- intermetallic MgAuGa (P-62m), temperature: 800: PET-MAD, by classical dynamics average coefficient of linear thermal expansion between 300 K and 800 K from MD simulations using a universal machine-learning potential 23.8 ppm/°C